Q: What does r2SCAN give for orthorhombic PdAg₂Se [Cmcm] (remark: on (010))?
A: The PZC (r2SCAN) is -0.12 V and the Cdl (r2SCAN) is 8.7 μF/cm².

Q: What does r2SCAN give for tetragonal PdAu₃ [I4/mmm] (face: (1 1 2)) (remark: on (112))?
A: The PZC (r2SCAN) is 0.57 V and the Cdl (r2SCAN) is 13.5 μF/cm².

Q: What does r2SCAN give for tetragonal RhIn₃ [P4₂/mnm] (face: (1 1 1)) (remark: on (111))?
A: The PZC (r2SCAN) is -0.51 V and the Cdl (r2SCAN) is 18.8 μF/cm².

Task: estimate the r2SCAN result for Sn4SbSe7 [Cm] (face: (0 0 1)) (remark: on (001)).
Answer: PZC (r2SCAN) -0.10 V and Cdl (r2SCAN) 11.6 μF/cm²

Q: What does r2SCAN give for tetragonal TiRu₄Al₃ [I4/mmm] (face: (1 1 4)) (remark: on (114))?
A: The PZC (r2SCAN) is -0.29 V and the Cdl (r2SCAN) is 21.5 μF/cm².

Task: estimate the r2SCAN result for triclinic DyPd₇Au₄ [P1̄] (face: (0 0 1)) (remark: on (001)).
Answer: PZC (r2SCAN) 0.36 V and Cdl (r2SCAN) 14.1 μF/cm²

Task: estimate the r2SCAN result for tetragonal Re₂Al [I4/mmm] (face: (1 1 0)) (remark: on (110)).
Answer: PZC (r2SCAN) 0.03 V and Cdl (r2SCAN) 15.9 μF/cm²

Task: estimate the r2SCAN result for trigonal Fe₂Co₃Ge [P3̄m1] (remark: on (0001)).
Answer: PZC (r2SCAN) -0.40 V and Cdl (r2SCAN) 32.2 μF/cm²